DFT results

cubic Al4Sb3As (P-43m, #215), Ge at the Al position, alloy with an ordered atomic arrangement
functional: hybrid DFT (HSE06)
remark: a lower state may be missing; a charge may not be stable; a further charge may be stable; this method missed its lab check
lowest stable defect charge state: -1 e

hydroxylated β-Ga2O3(010) at a terminal OH coverage of 5.8 nm⁻² and a bridging OH coverage of 5.8 nm⁻², C atom (in C9H17N2Zr; bonded to 3 H and N; one of 4 alike) of the adsorbed product of the step O-H* + ZrCp(NMe2)3 → O-Zr(C5H5)(NMe2)2* + HNMe2, 0.73 nm⁻² coverage
functional: HSE06 ΔSCF on r²SCAN+rVV10 geometries
remark: not checked against measurements; the product may have lower forms
ΔBE(C 1s) relative to C bound to 3 H and N in CpZr(NMe2)3 vapor: -0.44 eV